{"compound": "monoclinic ZrO2", "space_group": "P21/c", "system": "Ta on Zr's site next to Y on Zr's site, charge +1, spin 1/2, about C1 symmetry, nucleus: Ta with 7 O at 1.91 to 2.23 Å, part of the defect, 3.71 Å from the atom with the most spin", "method": "PBEsol on HSE06 geometries", "remark": "transition-metal guests' couplings missed their lab check; the isotropic part lacks core polarization", "anisotropic hf constant b(¹⁸¹Ta) (defined by A∥ = a + 2b) [MHz]": 0.12}
{"compound": "monoclinic hafnium oxide", "space_group": "No. 14", "system": "Ta-Zr pair (Ta_{Hf}–Zr_{Hf}), charge -1, spin 1, about C1 symmetry, nucleus: Ta with 7 O at 2.10 to 2.26 Å, part of the defect and with the most spin", "method": "DD-PBE0 on HSE06 geometries", "remark": "transition-metal guests' couplings missed their lab check; the orbital term is left out, and may be large; the isotropic part lacks core polarization", "anisotropic hf constant b(¹⁸¹Ta) (defined by A∥ = a + 2b) [MHz]": -19.2}